{"formula": "rhombohedral intermetallic CoNi3Cu4", "sg": "R3m", "xc": "r2SCAN+rVV10", "net magnetization [Bohr magnetons per atom]": 0.44}
{"formula": "monoclinic Mn2SnS6 (manganese tin sulfide)", "sg": "C2/m", "case": "two-dimensional crystal, 1-layer slab", "xc": "DFT (LDA)", "net magnetization [Bohr magnetons per atom]": 0.67}
{"formula": "tetragonal intermetallic Gd2AgZn(110) surface", "sg": "P4/mmm", "case": "d_slab = 7.6 Å", "xc": "DFT-PBEsol", "net magnetization [Bohr magnetons per atom]": 3.66}
{"formula": "orthorhombic Ca2VO4 (calcium vanadium oxide)", "sg": "Pbam", "case": "(010)-oriented surface, d_slab = 9.2 Å", "xc": "DFT-r2SCAN", "net magnetization [Bohr magnetons per atom]": 0.14}